Calculated properties

TlWOIBr3 (space group Cm); PET-MAD-S 1.6 (machine-learned potential) (remark: doubtful: it includes the strain energy of another functional's geometry); WTlOBr4–WTlOI4 mixing energy (C2/m endmembers as reference): -0.112 meV per atom